Calculated properties

Compound, Symmetry, System, Method, Remark, Result
YSi, Cmcm, 0.2 at.% excess Si, r2SCAN + transition-state theory with r2SCAN vibrations, this method missed its lab check on diffusion in compounds; a lower path may exist, "activation energy for net-transport (non-tracer) diffusion of whole formula units along the b axis at 300 °C 3.02 eV; log10 of the mass-transport (not tracer) diffusion coefficient of whole formula units in cm²/s at 100 °C along the b axis -42.5; log10 of the mass-transport (not tracer) diffusion coefficient of whole formula units in cm²/s at 300 °C along the b axis -28.2; log10 of the mass-transport (not tracer) diffusion coefficient of whole formula units in cm²/s at 400 °C along the b axis -24.3; Arrhenius prefactor for net mass transport of formula units along [010], non-tracer diffusivity 0.02 cm²/s; b-axis activation volume for net diffusive transport of whole formula units (not tracer diffusion) 0.17 atomic volumes"
Al₄Ca, "I4/mmm, #139", 0.2 at.% Ca-rich, PBEsol + transition-state theory with r2SCAN vibrations, the same calculation in r2SCAN missed its lab check on diffusion in compounds; a lower path may exist, "Ea of the formula-unit net-transport diffusivity (not tracer) at 300 °C, ∥ c 2.22 eV; common logarithm of the c-axis net-transport diffusivity (not the tracer value) of whole formula units in cm²/s at 100 °C -31.2; common logarithm of the c-axis net-transport diffusivity (not the tracer value) of whole formula units in cm²/s at 300 °C -20.6; common logarithm of the c-axis net-transport diffusivity (not the tracer value) of whole formula units in cm²/s at 400 °C -17.7"
Mo₅Si₃, "I4/mcm, #140", exactly stoichiometric, PBEsol + transition-state theory with r2SCAN vibrations, the same calculation in r2SCAN missed its lab check on diffusion in compounds; a lower path may exist, "Ea(Df.u., ⊥ c, 300 °C) for net transport of whole formula units, non-tracer 5.71 eV; lg(D⊥c/(cm²/s)) for net, non-tracer transport of complete formula units, T = 100 °C -76.3; lg(D⊥c/(cm²/s)) for net, non-tracer transport of complete formula units, T = 300 °C -49.3; lg(D⊥c/(cm²/s)) for net, non-tracer transport of complete formula units, T = 400 °C -41.8"
ScAl, "Pm3̄m, #221", 0.2 at.% Sc-rich, RPBE + transition-state theory with r2SCAN vibrations, the same calculation in r2SCAN missed its lab check on diffusion in compounds; a lower path may exist, "diffusion activation energy Q at 300 °C for net transport of entire formula units (not tracer diffusion) 2.22 eV; log10[Df.u. (cm² s⁻¹)] for net mass transport of complete formula units, not tracer diffusion, at 100 °C -30.7; log10[Df.u. (cm² s⁻¹)] for net mass transport of complete formula units, not tracer diffusion, at 300 °C -20.1; log10[Df.u. (cm² s⁻¹)] for net mass transport of complete formula units, not tracer diffusion, at 400 °C -17.2"
PdSi, "Pnma, #62", 0.2 at.% Si-rich, PBEsol + transition-state theory with r2SCAN vibrations, the same calculation in r2SCAN missed its lab check on diffusion in compounds; a lower path may exist, activation energy for net-transport (non-tracer) diffusion of whole formula units along the b axis at 300 °C 1.61 eV; log10 of the mass-transport (not tracer) diffusion coefficient of whole formula units in cm²/s at 100 °C along the b axis -27.6; log10 of the mass-transport (not tracer) diffusion coefficient of whole formula units in cm²/s at 300 °C along the b axis -19.7; log10 of the mass-transport (not tracer) diffusion coefficient of whole formula units in cm²/s at 400 °C along the b axis -17.6
LaSi₂, "I4₁/amd, #141", 0.2 at.% Si-rich, PBEsol + transition-state theory with r2SCAN vibrations, the same calculation in r2SCAN missed its lab check on diffusion in compounds; leaves out a mechanism that could be faster; a lower path may exist, "Ea of the formula-unit net-transport diffusivity (not tracer) at 300 °C, ∥ c 3.50 eV; common logarithm of the c-axis net-transport diffusivity (not the tracer value) of whole formula units in cm²/s at 100 °C -48.6; common logarithm of the c-axis net-transport diffusivity (not the tracer value) of whole formula units in cm²/s at 300 °C -32.1; common logarithm of the c-axis net-transport diffusivity (not the tracer value) of whole formula units in cm²/s at 400 °C -27.5"
Al3Sc, Pm-3m, 0.2 at.% excess Sc, RPBE + transition-state theory with r2SCAN vibrations, the same calculation in r2SCAN missed its lab check on diffusion in compounds; a lower path may exist, "diffusion activation energy Q at 300 °C for net transport of entire formula units (not tracer diffusion) 1.68 eV; log10[Df.u. (cm² s⁻¹)] for net mass transport of complete formula units, not tracer diffusion, at 100 °C -26.5; log10[Df.u. (cm² s⁻¹)] for net mass transport of complete formula units, not tracer diffusion, at 300 °C -18.5; log10[Df.u. (cm² s⁻¹)] for net mass transport of complete formula units, not tracer diffusion, at 400 °C -16.3"
TiSi₂, "Fddd, #70", "stoichiometric composition, axes labelled so that a < b < c", PBEsol + transition-state theory with r2SCAN vibrations, the same calculation in r2SCAN missed its lab check on diffusion in compounds; leaves out a mechanism that could be faster; a lower path may exist, "Ea(Df.u., ∥ a, 300 °C) for net transport of whole formula units, non-tracer 5.09 eV; log10 Da of whole formula units (Da in cm²/s, net transport along a, not tracer) at 100 °C -67.5; log10 Da of whole formula units (Da in cm²/s, net transport along a, not tracer) at 300 °C -43.7; log10 Da of whole formula units (Da in cm²/s, net transport along a, not tracer) at 400 °C -37.0"
ZrSi2, Cmcm, stoichiometric crystal, RPBE + transition-state theory with r2SCAN vibrations, the same calculation in r2SCAN missed its lab check on diffusion in compounds; a lower path may exist, "Ea(Df.u., ∥ a, 300 °C) for net transport of whole formula units, non-tracer 4.35 eV; log10 Da of whole formula units (Da in cm²/s, net transport along a, not tracer) at 100 °C -57.9; log10 Da of whole formula units (Da in cm²/s, net transport along a, not tracer) at 300 °C -37.4; log10 Da of whole formula units (Da in cm²/s, net transport along a, not tracer) at 400 °C -31.7"
Al₅Mo, "R3̄c, #167", 0.2 at.% Al-rich, PBEsol + transition-state theory with r2SCAN vibrations, the same calculation in r2SCAN missed its lab check on diffusion in compounds; a lower path may exist, "Ea(Df.u., ⊥ c, 300 °C) for net transport of whole formula units, non-tracer 4.12 eV; lg(D⊥c/(cm²/s)) for net, non-tracer transport of complete formula units, T = 100 °C -57.7; lg(D⊥c/(cm²/s)) for net, non-tracer transport of complete formula units, T = 300 °C -38.3; lg(D⊥c/(cm²/s)) for net, non-tracer transport of complete formula units, T = 400 °C -32.9"
Ni5Al3, Cmmm, "stoichiometric crystal, with the a axis shorter than b", RPBE + transition-state theory with r2SCAN vibrations, the same calculation in r2SCAN missed its lab check on diffusion in compounds; a lower path may exist, "Ea of the formula-unit net-transport diffusivity (not tracer) at 300 °C, ∥ c 2.63 eV; common logarithm of the c-axis net-transport diffusivity (not the tracer value) of whole formula units in cm²/s at 100 °C -36.5; common logarithm of the c-axis net-transport diffusivity (not the tracer value) of whole formula units in cm²/s at 300 °C -24.1; common logarithm of the c-axis net-transport diffusivity (not the tracer value) of whole formula units in cm²/s at 400 °C -20.7"
Al₈Mo₃, "C2/m, #12", "0.2 at% Mo above stoichiometry, axes chosen so that β = 101°", PBEsol + transition-state theory with r2SCAN vibrations, the same calculation in r2SCAN missed its lab check on diffusion in compounds; a lower path may exist, "Ea(Df.u., ∥ a, 300 °C) for net transport of whole formula units, non-tracer 2.84 eV; log10 Da of whole formula units (Da in cm²/s, net transport along a, not tracer) at 100 °C -41.0; log10 Da of whole formula units (Da in cm²/s, net transport along a, not tracer) at 300 °C -27.6; log10 Da of whole formula units (Da in cm²/s, net transport along a, not tracer) at 400 °C -23.9"
RhSi, "P2₁3, #198", 0.2 at.% Rh-rich, PBEsol + transition-state theory with r2SCAN vibrations, the same calculation in r2SCAN missed its lab check on diffusion in compounds; a lower path may exist, "diffusion activation energy Q at 300 °C for net transport of entire formula units (not tracer diffusion) 1.11 eV; log10[Df.u. (cm² s⁻¹)] for net mass transport of complete formula units, not tracer diffusion, at 100 °C -21.4; log10[Df.u. (cm² s⁻¹)] for net mass transport of complete formula units, not tracer diffusion, at 300 °C -16.2; log10[Df.u. (cm² s⁻¹)] for net mass transport of complete formula units, not tracer diffusion, at 400 °C -14.7"
Al2Ca, Fd-3m, 0.2 at.% excess Al, RPBE + transition-state theory with r2SCAN vibrations, the same calculation in r2SCAN missed its lab check on diffusion in compounds; a lower path may exist, "diffusion activation energy Q at 300 °C for net transport of entire formula units (not tracer diffusion) 2.16 eV; log10[Df.u. (cm² s⁻¹)] for net mass transport of complete formula units, not tracer diffusion, at 100 °C -27.5; log10[Df.u. (cm² s⁻¹)] for net mass transport of complete formula units, not tracer diffusion, at 300 °C -19.8; log10[Df.u. (cm² s⁻¹)] for net mass transport of complete formula units, not tracer diffusion, at 400 °C -16.8"
HfAl, Cmcm, stoichiometric crystal, RPBE + transition-state theory with r2SCAN vibrations, the same calculation in r2SCAN missed its lab check on diffusion in compounds; a lower path may exist, "Ea(Df.u., ∥ a, 300 °C) for net transport of whole formula units, non-tracer 4.24 eV; log10 Da of whole formula units (Da in cm²/s, net transport along a, not tracer) at 100 °C -56.9; log10 Da of whole formula units (Da in cm²/s, net transport along a, not tracer) at 300 °C -36.9; log10 Da of whole formula units (Da in cm²/s, net transport along a, not tracer) at 400 °C -31.3"
HfSi, "Pnma, #62", exactly stoichiometric, PBEsol + transition-state theory with r2SCAN vibrations, the same calculation in r2SCAN missed its lab check on diffusion in compounds; a lower path may exist, "Ea(Df.u., ∥ a, 300 °C) for net transport of whole formula units, non-tracer 6.17 eV; log10 Da of whole formula units (Da in cm²/s, net transport along a, not tracer) at 100 °C -82.8; log10 Da of whole formula units (Da in cm²/s, net transport along a, not tracer) at 300 °C -53.7; log10 Da of whole formula units (Da in cm²/s, net transport along a, not tracer) at 400 °C -45.6"
IrSi, Pnma, 0.2 at.% excess Si, PBEsol + transition-state theory with r2SCAN vibrations, "the same calculation in r2SCAN missed its lab check on diffusion in compounds; the perfect crystal would probably distort at 0 K; a lower path may exist; the crystal distorts easily, so it may depend on the cell; may not be converged with the cell's size", "Ea of the formula-unit net-transport diffusivity (not tracer) at 300 °C, ∥ c 3.23 eV; common logarithm of the c-axis net-transport diffusivity (not the tracer value) of whole formula units in cm²/s at 100 °C -47.6; common logarithm of the c-axis net-transport diffusivity (not the tracer value) of whole formula units in cm²/s at 300 °C -32.4; common logarithm of the c-axis net-transport diffusivity (not the tracer value) of whole formula units in cm²/s at 400 °C -28.2"
HfSi₂, "Cmcm, #63", 0.2 at.% Hf-rich, r2SCAN + transition-state theory with r2SCAN vibrations, this method missed its lab check on diffusion in compounds; a lower path may exist, "Ea of the formula-unit net-transport diffusivity (not tracer) at 300 °C, ∥ c 2.90 eV; common logarithm of the c-axis net-transport diffusivity (not the tracer value) of whole formula units in cm²/s at 100 °C -44.5; common logarithm of the c-axis net-transport diffusivity (not the tracer value) of whole formula units in cm²/s at 300 °C -30.8; common logarithm of the c-axis net-transport diffusivity (not the tracer value) of whole formula units in cm²/s at 400 °C -27.0; pre-exponential term of the formula-unit diffusion coefficient for net transport in the c direction (not a tracer diffusivity) 5e-06 cm²/s; c-axis activation volume for net diffusive transport of whole formula units (not tracer diffusion) -1.61 atomic volumes"
Ru₂Si, "Pnma, #62", exactly stoichiometric, RPBE + transition-state theory with r2SCAN vibrations, the same calculation in r2SCAN missed its lab check on diffusion in compounds; a lower path may exist, "Ea of the formula-unit net-transport diffusivity (not tracer) at 300 °C, ∥ c 3.54 eV; common logarithm of the c-axis net-transport diffusivity (not the tracer value) of whole formula units in cm²/s at 100 °C -47.4; common logarithm of the c-axis net-transport diffusivity (not the tracer value) of whole formula units in cm²/s at 300 °C -30.7; common logarithm of the c-axis net-transport diffusivity (not the tracer value) of whole formula units in cm²/s at 400 °C -26.1"
LuSi, "Cmcm, #63", 0.2 at.% Lu-rich, r2SCAN + transition-state theory with r2SCAN vibrations, this method missed its lab check on diffusion in compounds; a lower path may exist, "Ea(Df.u., ∥ a, 300 °C) for net transport of whole formula units, non-tracer 4.59 eV; log10 Da of whole formula units (Da in cm²/s, net transport along a, not tracer) at 100 °C -63.3; log10 Da of whole formula units (Da in cm²/s, net transport along a, not tracer) at 300 °C -41.7; log10 Da of whole formula units (Da in cm²/s, net transport along a, not tracer) at 400 °C -35.7; a-axis Arrhenius prefactor of the formula-unit diffusivity for net mass transport, non-tracer 0.05 cm²/s; activation volume for net-transport (non-tracer) diffusion of whole formula units along the a axis 1.43 atomic volumes"
ZrAl, Cmcm, stoichiometric crystal, r2SCAN + transition-state theory with r2SCAN vibrations, this method missed its lab check on diffusion in compounds; a lower path may exist, "activation energy for net-transport (non-tracer) diffusion of whole formula units along the b axis at 300 °C 4.90 eV; log10 of the mass-transport (not tracer) diffusion coefficient of whole formula units in cm²/s at 100 °C along the b axis -66.0; log10 of the mass-transport (not tracer) diffusion coefficient of whole formula units in cm²/s at 300 °C along the b axis -42.9; log10 of the mass-transport (not tracer) diffusion coefficient of whole formula units in cm²/s at 400 °C along the b axis -36.5; Arrhenius prefactor for net mass transport of formula units along [010], non-tracer diffusivity 2 cm²/s; b-axis activation volume for net diffusive transport of whole formula units (not tracer diffusion) 0.13 atomic volumes"
TiSi, Pnma, 0.2 at.% excess Ti, r2SCAN + transition-state theory with r2SCAN vibrations, this method missed its lab check on diffusion in compounds; leaves out a mechanism that could be faster; a lower path may exist, "Ea(Df.u., ∥ a, 300 °C) for net transport of whole formula units, non-tracer 3.60 eV; log10 Da of whole formula units (Da in cm²/s, net transport along a, not tracer) at 100 °C -50.7; log10 Da of whole formula units (Da in cm²/s, net transport along a, not tracer) at 300 °C -33.6; log10 Da of whole formula units (Da in cm²/s, net transport along a, not tracer) at 400 °C -28.9; a-axis Arrhenius prefactor of the formula-unit diffusivity for net mass transport, non-tracer 0.01 cm²/s; activation volume for net-transport (non-tracer) diffusion of whole formula units along the a axis 0.99 atomic volumes"
Ni₂Si, "Pnma, #62", 0.2 at.% Si-rich, PBEsol + transition-state theory with r2SCAN vibrations, the same calculation in r2SCAN missed its lab check on diffusion in compounds; a lower path may exist, "Ea(Df.u., ∥ a, 300 °C) for net transport of whole formula units, non-tracer 1.47 eV; log10 Da of whole formula units (Da in cm²/s, net transport along a, not tracer) at 100 °C -24.5; log10 Da of whole formula units (Da in cm²/s, net transport along a, not tracer) at 300 °C -17.3; log10 Da of whole formula units (Da in cm²/s, net transport along a, not tracer) at 400 °C -15.5"
OsSi, "Pm3̄m, #221", 0.2 at.% Si-rich, r2SCAN + transition-state theory with r2SCAN vibrations, this method missed its lab check on diffusion in compounds; uses lower magnetic states in which it wasn't relaxed; a lower path may exist, "diffusion activation energy Q at 300 °C for net transport of entire formula units (not tracer diffusion) 4.11 eV; log10[Df.u. (cm² s⁻¹)] for net mass transport of complete formula units, not tracer diffusion, at 100 °C -59.6; log10[Df.u. (cm² s⁻¹)] for net mass transport of complete formula units, not tracer diffusion, at 300 °C -41.3; log10[Df.u. (cm² s⁻¹)] for net mass transport of complete formula units, not tracer diffusion, at 400 °C -35.6; D0(formula unit), net transport, not tracer 6e-06 cm²/s; activation volume for net-transport (non-tracer) diffusion of whole formula units 0.11 atomic volumes"